Simulation summary

r2SCAN run on Ti4Co2Al5 (P2/m) finished: Co-site Vzz = 7.16 ×10²¹ V/m², quadrupole asymmetry parameter for cobalt = 0.24, Co NQCC (absolute value) = 72.7 MHz, highest nuclear quadrupole resonance frequency of cobalt = 15.5 MHz
r2SCAN run on DyNiAl (P-62m) finished: volume-normalised absorption cross-section of a small spherical particle in water over 400–700 nm = 15 μm²/μm³, volume-normalised absorption cross-section of a small spherical particle in water over 700–1350 nm = 6.7 μm²/μm³
r2SCAN run on La2Cu4ZnGe3 (P-4m2) finished: La 5d PDOS at EF (states/eV/La atom) = 0.70, La 4f PDOS at EF (states/eV/La atom) = 0.087, Cu 3d PDOS at EF (states/eV/Cu atom) = 0.13, Zn 3d PDOS at EF (states/eV/Zn atom) = 0.009, Ge 4s PDOS at EF (states/eV/Ge atom) = 0.020, Ge 4p PDOS at EF (states/eV/Ge atom) = 0.37
r²SCAN+rVV10 run on Ba2SrPbSe4 (P2/m) finished: Ba 5p orbital occupancy per atom = 6.0, barycentre of the filled part of the Ba 5p band referenced to the valence band edge Ev = -12.17 eV, Pb 6s orbital occupancy per atom = 2.0, barycentre of the filled part of the Pb 6s band referenced to the valence band edge Ev = -6.69 eV, Pb 6p orbital occupancy per atom = 1.6, Se 4p orbital occupancy per atom = 5.3